DFT (PBEsol) gives hexagonal close-packed zirconium ((0001) biaxial strain, ε = -1%) an out-of-plane strain ε_⊥ for the (0001) orientation of 0.904 %.
DFT (PBEsol) predicts that KZnSb in P-6m2 (+1.5% biaxial strain in the (0001) plane) has an out-of-plane strain ε_⊥ for the (0001) orientation of -0.435 %.